Computed values

* LiCrN$_2$ (No. 33): DFT-r2SCAN principal EFG component V$_{zz}$ at the Li site -0.05 ×10²¹ V/m², η$_Q$(Li) 0.55, magnitude of C$_Q$(Li) 0.051 MHz, highest nuclear quadrupole resonance frequency of lithium 0.027 MHz, principal EFG component V$_{zz}$ at the Cr site 1.50 ×10²¹ V/m², η$_Q$(Cr) 0.45
* PdAu3Al (C2/m): DFT-HSE06 calculated band gap 0.0 eV
* C$_{14}$H$_{14}$AgClN$_4$O$_6$ (No. 15): r2SCAN+rVV10 formation energy per atom -0.2 eV per atom
* TlC$_3$H$_2$Se (No. 2): DFT-r2SCAN occupation n_4p per Se atom 4.3, occupied Se 4p band center relative to the valence band maximum -2.25 eV
* Y$_2$Pt$_4$In$_3$Sn (No. 115): DFT-r2SCAN formation energy per atom -0.8 eV per atom
* Co$_3$Cu$_2$Al$_8$ (No. 65): DFT-r2SCAN formation energy per atom -0.3 eV per atom
* NiIn$_3$Sn (No. 12), 119Sn Mössbauer resonance: DFT-r2SCAN isomer shift (IS) at the Sn site relative to CaSnO$_3$ or SnO$_2$ 2.39 mm/s, quadrupole splitting ΔE$_Q$ of Sn -1.01 mm/s, principal EFG component V$_{zz}$ at the Sn site 11.7 ×10²¹ V/m², η$_Q$(Sn) 0.50
* PdCuSn (I4mm), 119Sn Mössbauer spectrum: DFT-r2SCAN isomer shift (IS) at the Sn site relative to CaSnO$_3$ or SnO$_2$ 1.81 mm/s, quadrupole splitting ΔE$_Q$ of Sn 1.11 mm/s, principal EFG component V$_{zz}$ at the Sn site -13.4 ×10²¹ V/m², η$_Q$(Sn) 0.00
* silver(I) selenate (Ag$_2$SeO$_4$) (No. 121): DFT-r2SCAN distance to the convex hull 29 meV per atom, E$_{coh}$ 3.31 eV per atom, density 5.34 g/cm3
* BiInS$_2$ (No. 11): r2SCAN+rVV10 shifted to the HSE06 gap n(0) 3.47, optical dielectric constant 12.1, refractive index at a wavelength of 589 nm 3.73, Δn (long-wavelength limit) 1.029, 589 nm birefringence 0.099, photon energy at which the direct absorption coefficient reaches 1 μm⁻¹ 0.91 eV
* Sr2Pd3CuSb4 (P-4m2), 121Sb Mössbauer spectrum: DFT-r2SCAN site-averaged isomer shift δ$_{IS}$ (rel. to InSb) 0.25 mm/s
* ZrH$_2$S (No. 160): DFT-r2SCAN in-plane electron effective mass m*$_{ab}$ 0.39 mₑ, c-axis electron effective mass 2.6 mₑ
* VGe (No. 198): DFT-r2SCAN imaginary part of the interband dielectric function at 0.5 eV 50, imaginary part of the interband dielectric function at 0.75 eV 36, imaginary part of the interband dielectric function at 1 eV 32, imaginary part of the interband dielectric function at 1.25 eV 28, imaginary part of the interband dielectric function at 1.5 eV 26, imaginary part of the interband dielectric function at 2 eV 18
* NaCaCeCl$_6$ (No. 163): r2SCAN+U average Bader charge of Na 0.90 e, average Bader charge of Ca 1.60 e, average Bader charge of Ce 2.10 e, average Bader charge of Cl -0.77 e
* Y$_4$SiPS$_2$ (No. 10): DFT-r2SCAN density of electronic states at ε$_F$ 0.21 per eV per atom
* V$_5$Al (No. 65): DFT-r2SCAN bulk modulus 145 GPa